First-principles data

At the ωB97M-V/SMD//B3LYP-D4 level, the second transition state in the aqueous cleavage of the Si-H bond of SiH2F-H by water (3 further explicit waters, in pure water, associative path; at this point: 2 H transfers) shows a Wiberg bond index of the Si–H bond to the leaving group of 0.89, an intrinsic atomic orbital partial charge on the central silicon atom of 1.07 e and a leaving H atom charge (IAO) of -0.22 e.
At the ωB97M-V/SMD//B3LYP-D4 level, the second transition state in the aqueous oxidation of the Si-H bond of SiH2F-H by H2O2 (3 further explicit waters, etchant at 1 mol/L, multistep oxidation; at this point: 2 H transfers) shows a Wiberg bond index of the Si–H bond to the leaving group of 0.87, an intrinsic atomic orbital partial charge on the central silicon atom of 1.07 e and a leaving H atom charge (IAO) of -0.22 e.
At the ωB97M-V/SMD//B3LYP-D4 level, the intermediate in the aqueous cleavage of the Si-H bond of Si(SiH3)(PH2)(OH)-H (a cluster model of silicon with phosphorus) by HF (3 further explicit waters, etchant at 1 mol/L, associative path; at this point: adduct) shows a Wiberg bond index of the Si–H bond to the leaving group of 0.77, an intrinsic atomic orbital partial charge on the central silicon atom of 0.95 e, a leaving H atom charge (IAO) of -0.29 e and a Wiberg bond index of the newly formed Si–F bond of 0.36.
At the ωB97M-V/SMD//B3LYP-D4 level, the intermediate in the aqueous cleavage of the Si-H bond of Si-H at a corner of a ten-atom cage cut from silicon and capped with H, as on a (111) face (a cluster model of silicon) by HF2⁻ (3 further explicit waters, etchant at 1 mol/L, associative path; at this point: adduct) shows a Wiberg bond index of the Si–H bond to the leaving group of 0.90, an intrinsic atomic orbital partial charge on the central silicon atom of 0.38 e, a leaving H atom charge (IAO) of -0.14 e and a Wiberg bond index of the newly formed Si–F bond of 0.27.
At the ωB97M-V/SMD//B3LYP-D4 level, the second transition state in the aqueous cleavage of the Si-H bond of Si(SiH3)(OH)2-H (a cluster model of silicon) by HF2⁻ (3 further explicit waters, etchant at 1 mol/L, associative path; at this point: Si-H breaks and H transfer) shows a Wiberg bond index of the Si–H bond to the leaving group of 0.36, an intrinsic atomic orbital partial charge on the central silicon atom of 1.46 e and a leaving H atom charge (IAO) of -0.34 e.
At the ωB97M-V/SMD//B3LYP-D4 level, the first transition state in the aqueous oxidation of the Si-H bond of Si(OH)-H on an edge of a ten-atom cage cut from silicon and capped with H, as on a (100) face (a cluster model of silicon) by HO2⁻ (3 further explicit waters, etchant at 1 mol/L, multistep oxidation; at this point: Si-O forms) shows a Wiberg bond index of the Si–H bond to the leaving group of 0.82, an intrinsic atomic orbital partial charge on the central silicon atom of 0.76 e, a leaving H atom charge (IAO) of -0.22 e and a Wiberg bond order (WBO) of the forming silicon–oxygen bond of 0.20.
According to ωB97M-V/SMD//B3LYP-D4, the intermediate in the aqueous cleavage of the Si-H bond of Si(OH)2F-H by HF (3 further explicit waters, etchant at 1 mol/L, associative path; at this point: adduct) has a Wiberg bond index of the Si–H bond to the leaving group of 0.82, an intrinsic atomic orbital partial charge on the central silicon atom of 1.72 e and a leaving H atom charge (IAO) of -0.25 e.
At the ωB97M-V/SMD//B3LYP-D4 level, the intermediate in the aqueous cleavage of the Si-H bond of Si(SiH3)2F-H (a cluster model of silicon) by water (3 further explicit waters, in pure water, associative path; at this point: adduct) shows a Wiberg bond index of the Si–H bond to the leaving group of 0.90, an intrinsic atomic orbital partial charge on the central silicon atom of 0.77 e, a leaving H atom charge (IAO) of -0.18 e and a Wiberg bond index of the newly formed Si–O bond of 0.42.
According to ωB97M-V/SMD//B3LYP-D4, the first intermediate in the aqueous cleavage of the Si-H bond of SiHF2-H by HF2⁻ (3 further explicit waters, etchant at 1 mol/L, associative path; at this point: adduct) has a Wiberg bond index of the Si–H bond to the leaving group of 0.87, an intrinsic atomic orbital partial charge on the central silicon atom of 1.48 e and a leaving H atom charge (IAO) of -0.22 e.
At the ωB97M-V/SMD//B3LYP-D4 level, the first transition state in the aqueous cleavage of the Si-H bond of Si(AsH2)(SiH3)(OH)-H (a cluster model of silicon with arsenic) by OH⁻ (3 further explicit waters, etchant at 1 mol/L, associative path; at this point: Si-O forms) shows a Wiberg bond index of the Si–H bond to the leaving group of 0.84, an intrinsic atomic orbital partial charge on the central silicon atom of 0.82 e, a leaving H atom charge (IAO) of -0.22 e and a Wiberg bond order (WBO) of the forming silicon–oxygen bond of 0.17.
At the ωB97M-V/SMD//B3LYP-D4 level, the intermediate in the aqueous cleavage of the Si-H bond of Si(SiH3)(NH2)(OH)-H (a cluster model of silicon with nitrogen) by water (3 further explicit waters, in pure water, associative path; at this point: adduct) shows a Wiberg bond index of the Si–H bond to the leaving group of 0.85, an intrinsic atomic orbital partial charge on the central silicon atom of 1.21 e and a leaving H atom charge (IAO) of -0.22 e.
At the ωB97M-V/SMD//B3LYP-D4 level, the intermediate in the aqueous cleavage of the Si-H bond of Si(SiH3)3-H (a cluster model of silicon) by HF2⁻ with NH4⁺ (3 further explicit waters, etchant at 1 mol/L, its parts already together, associative path; at this point: adduct) shows a Wiberg bond index of the Si–H bond to the leaving group of 0.90, an intrinsic atomic orbital partial charge on the central silicon atom of 0.33 e, a leaving H atom charge (IAO) of -0.15 e and a Wiberg bond index of the newly formed Si–F bond of 0.25.
At the ωB97M-V/SMD//B3LYP-D4 level, the intermediate in the aqueous cleavage of the Si-H bond of Si(GeH3)2F-H (a cluster model of SiGe) by OH⁻ (3 further explicit waters, etchant at 1 mol/L, associative path; at this point: adduct) shows a Wiberg bond index of the Si–H bond to the leaving group of 0.86, an intrinsic atomic orbital partial charge on the central silicon atom of 1.00 e, a leaving H atom charge (IAO) of -0.20 e and a Wiberg bond index of the newly formed Si–O bond of 0.67.
According to ωB97M-V/SMD//B3LYP-D4, the intermediate in the aqueous oxidation of the Si-H bond of Si(OSiH3)(SiH3)(OH)-H (a cluster model of silicon with oxygen) by peracetic acid (3 further explicit waters, etchant at 1 mol/L, multistep oxidation; at this point: adduct) has a Wiberg bond index of the Si–H bond to the leaving group of 0.84, an intrinsic atomic orbital partial charge on the central silicon atom of 1.25 e and a leaving H atom charge (IAO) of -0.23 e.
According to ωB97M-V/SMD//B3LYP-D4, the first transition state in the aqueous cleavage of the Si-H bond of Si(OH)-H on an edge of a ten-atom cage cut from silicon and capped with H, as on a (100) face (a cluster model of silicon) by water (3 further explicit waters, in pure water, associative path; at this point: Si-O forms and 2 H transfers) has a Wiberg bond index of the Si–H bond to the leaving group of 0.85, an intrinsic atomic orbital partial charge on the central silicon atom of 0.97 e, a leaving H atom charge (IAO) of -0.19 e and a Wiberg bond order (WBO) of the forming silicon–oxygen bond of 0.47.
According to ωB97M-V/SMD//B3LYP-D4, the second transition state in the aqueous cleavage of the Si-H bond of SiH(SiH3)2-H (a cluster model of silicon) by OH⁻ (no further explicit waters, etchant at 1 mol/L, associative path; at this point: Si-H breaks and H transfer) has a Wiberg bond index of the Si–H bond to the leaving group of 0.15, an intrinsic atomic orbital partial charge on the central silicon atom of 0.64 e and a leaving H atom charge (IAO) of -0.66 e.
According to ωB97M-V/SMD//B3LYP-D4, the first transition state in the aqueous cleavage of the Si-H bond of Si(SiH3)(PH2)(OH)-H (a cluster model of silicon with phosphorus) by F⁻ (3 further explicit waters, etchant at 1 mol/L, associative path; at this point: Si-F forms) has a Wiberg bond index of the Si–H bond to the leaving group of 0.87, an intrinsic atomic orbital partial charge on the central silicon atom of 0.92 e, a leaving H atom charge (IAO) of -0.19 e and a Wiberg bond order (WBO) of the forming silicon–fluorine bond of 0.17.
According to ωB97M-V/SMD//B3LYP-D4, the second transition state in the aqueous oxidation of the Si-H bond of Si(SiH3)3-H (a cluster model of silicon) by H2O2 with NH3 (3 further explicit waters, etchant at 1 mol/L, its parts already together, multistep oxidation; at this point: H-O forms, Si-H breaks and O-O breaks) (remark: probably too high, as this functional overestimates saddles with a long O-O bond) has a Wiberg bond index of the Si–H bond to the leaving group of 0.61, an intrinsic atomic orbital partial charge on the central silicon atom of 0.35 e and a leaving H atom charge (IAO) of -0.08 e.
At the ωB97M-V/SMD//B3LYP-D4 level, the first intermediate in the aqueous cleavage of the Si-H bond of Si(GeH3)(OH)2-H (a cluster model of SiGe) by F⁻ (3 further explicit waters, etchant at 1 mol/L, associative path; at this point: adduct) shows a Wiberg bond index of the Si–H bond to the leaving group of 0.82, an intrinsic atomic orbital partial charge on the central silicon atom of 1.38 e, a leaving H atom charge (IAO) of -0.23 e and a Wiberg bond index of the newly formed Si–F bond of 0.42.
According to ωB97M-V/SMD//B3LYP-D4, the intermediate in the aqueous oxidation of the Si-H bond of Si(GeH3)(OH)2-H (a cluster model of SiGe) by H2O2 (3 further explicit waters, etchant at 1 mol/L, multistep oxidation; at this point: adduct) has a Wiberg bond index of the Si–H bond to the leaving group of 0.84, an intrinsic atomic orbital partial charge on the central silicon atom of 1.29 e and a leaving H atom charge (IAO) of -0.24 e.
According to ωB97M-V/SMD//B3LYP-D4, the first intermediate in the aqueous oxidation of the Si-H bond of SiHF2-H by HO2⁻ (3 further explicit waters, etchant at 1 mol/L, multistep oxidation; at this point: adduct) has a Wiberg bond index of the Si–H bond to the leaving group of 0.85, an intrinsic atomic orbital partial charge on the central silicon atom of 1.45 e, a leaving H atom charge (IAO) of -0.25 e and a Wiberg bond index of the newly formed Si–O bond of 0.69.
According to ωB97M-V/SMD//B3LYP-D4, the first transition state in the aqueous oxidation of the Si-H bond of Si(SiH3)(NH2)(OH)-H (a cluster model of silicon with nitrogen) by H2O2 (3 further explicit waters, etchant at 1 mol/L, multistep oxidation; at this point: Si-O forms and H transfer) has a Wiberg bond index of the Si–H bond to the leaving group of 0.86, an intrinsic atomic orbital partial charge on the central silicon atom of 1.15 e, a leaving H atom charge (IAO) of -0.19 e and a Wiberg bond order (WBO) of the forming silicon–oxygen bond of 0.18.
According to ωB97M-V/SMD//B3LYP-D4, the intermediate in the aqueous cleavage of the Si-H bond of Si(SiH3)3-H (a cluster model of silicon) by OH⁻ (3 further explicit waters, etchant at 1 mol/L, associative path; at this point: adduct) has a Wiberg bond index of the Si–H bond to the leaving group of 0.88, an intrinsic atomic orbital partial charge on the central silicon atom of 0.41 e, a leaving H atom charge (IAO) of -0.16 e and a Wiberg bond index of the newly formed Si–O bond of 0.40.
At the ωB97M-V/SMD//B3LYP-D4 level, the first transition state in the aqueous cleavage of the Si-H bond of SiH(SiH3)2-H (a cluster model of silicon) by two HF (3 further explicit waters, etchant at 1 mol/L, its parts already together, associative path; at this point: Si-F forms and 4 H transfers) shows a Wiberg bond index of the Si–H bond to the leaving group of 0.66, an intrinsic atomic orbital partial charge on the central silicon atom of 0.43 e, a leaving H atom charge (IAO) of -0.29 e and a Wiberg bond order (WBO) of the forming silicon–fluorine bond of 0.29.